Simulation summary

When a neutral Rh-on-Sn antisite in YRh5SnP2 [P4/mmm] (36-atom cell) is calculated with DFT (r2SCAN), the mean radial displacement of the defect's first coordination shell (positive outward) is -0.058 Å and the maximum change in position of a host atom is 0.065 Å. We ran DFT (r2SCAN) on a neutral In-site vacancy (VIn) in intermetallic InAu₂Bi [Pmmn, #59] (32-atom supercell) and found that its mean radial displacement of the defect's first coordination shell (positive outward) is 0.053 Å and its maximum change in position of a host atom is 0.126 Å. We ran DFT (r2SCAN) on a neutral As-site vacancy (VAs) (site 1 of 2) in RbKPb₂As₂ (rubidium potassium lead arsenide) [P3m1, #156] (24-atom supercell) and found that its mean radial displacement of the defect's first coordination shell (positive outward) is 0.481 Å and its maximum change in position of a host atom is 0.520 Å. When a neutral Ca-site vacancy (VCa) in Ca₃La₅Se₈ (calcium lanthanum selenide) [R3̄m, #166] (32-atom supercell) is calculated with DFT (r2SCAN), the mean radial displacement of the defect's first coordination shell (positive outward) is 0.066 Å and the maximum change in position of a host atom is 0.069 Å.